Simulation summary

Formula & Functional & Segregation energy with respect to a bulk site [eV] & ΦBn shift [eV] & Volume expansion caused by the dopant [Å³] \\
\hline
Se for Si in plane 2 (site 1, with 4 Si as neighbours) at a contact of amorphous Ti0.50Si0.50 on Si, sample 1 & r²SCAN (VASP, relaxed) & -1.15 & -0.146 & 7.21 \\
Ga for Si in plane 4 (site 1, with 2 Ge and 2 Si as neighbours) at a contact of amorphous Ti0.50(Si,Ge)0.50 on Si0.5Ge0.5, sample 17 & r²SCAN (VASP, relaxed) & -0.296 & 0.823 & -1.14 \\
In substituting for Si in atomic layer 2 of the interface between amorphous Ti₀.₅₀Si₀.₅₀ and Si (site 3, coordinated by 2 Ti and 3 Si, sample 9) & r²SCAN (VASP, relaxed, spin orbit: False) & -1.49 & 0.150 & 7.73 \\